Crystal  Case  Theory  Remark  Result
CH3CHCHCH2* dissociation to CH2CHCHCH2* + H* at the (10-11) surface of ruthenium  -  RPBE//rev-vdW-DF2  not checked against measurements  surface reaction energy ΔE, each adsorbate in its own cell -0.25 eV
the reaction CH2OH* → CHOH* + H* on Mo(110)  -  RPBE//rev-vdW-DF2  not checked against measurements  surface reaction energy ΔE, each adsorbate in its own cell -0.16 eV
a-SiO2 slab with 4.1 surface OH per nm²  reaction O-H* + Ru(PhEt)(Et-chd) → O-Ru(PhEt)(Et-chd·H)* (Ru(PhEt)(Et-chd) = (1-ethyl-1,4-cyclohexadiene)(ethylbenzene)ruthenium) at a full inhibitor layer of trimethoxy(propyl)silane (bound by Si(nPr)(OMe)3 + H* → SiC5H13O2* + CH4O; 2.8 per nm²), less one molecule per cell,, supercell area of 1.45 nm²  HSE06-D3(BJ)//r2SCAN+rVV10  not checked against measurements; one patch of a glass that a learned potential made; the slab has a lower form  reaction energy to the adsorbed products, relative to the separated reactants 0.21 eV
a-Al2O3 slab with 7.2 surface OH per nm²  reaction O-[C6H15Si]* + MoO2Cl2 → O-MoOCl2(O[C6H15Si])* at a full inhibitor layer of butyl(dimethylamino)dimethylsilane (bound by SiMe2(nBu)(NMe2) + H* → SiC6H15* + C2H7N; 2.7 per nm²), supercell area of 1.11 nm²  HSE06-D3(BJ)//r2SCAN+rVV10  not checked against measurements; one patch of a glass that a learned potential made; the slab has a lower form  reaction energy to the adsorbed products, relative to the separated reactants -0.79 eV